[HSE] orthorhombic ThNa₂F₆ (Immm): theoretical energy band gap = 8.82 eV
[RPBE against the same structure] KNbF6 (P-31c), compare: structure: ΔE (RPBE) relative to the lower-lying structure in the trial report = -11 meV per atom
[r2SCAN+rVV10] trigonal Hg₂ICl (P3m1): calculated density = 7.28 g cm⁻³, formation energy ΔE_cp relative to the most competing phases = 88 meV per atom, atomization energy per atom = 1.49 eV/atom
[GGA-PBEsol] LiLaTc2O6 (Pmc21): volume = 11.5 Å³ per atom